non-crystalline InGaZnO4 formed by cooling at 3 kelvin per picosecond, O atom (neighbours Ga at 1.80 Å (which has 4 O), Zn at 1.96 Å (4 O), In at 2.16 Å (5 O)), pristine, quenched model 1, 1 eV broadening, energies calibrated against the measured ZnO peak | r2SCAN with half a core hole (remark: such values missed their lab check; a learned potential made the glass) | 5th peak energy in O K-XANES (of 6 peaks) 545.0 eV | 6th peak energy in O K-XANES (of 6 peaks) 546.8 eV